| compound | space group | lab value | functional | formation enthalpy [eV atom⁻¹] |
|---|---|---|---|---|
| Ba3ThSe7 | Imm2 | - | optB88-vdW | -1.7 |
| Cr23C6 | Fm-3m | formation enthalpy = -87.2 kcal/mol (298 K) | PET-OMat (a learned potential that was trained on PBE), at its own relaxed structure and not DFT's | -0.1 |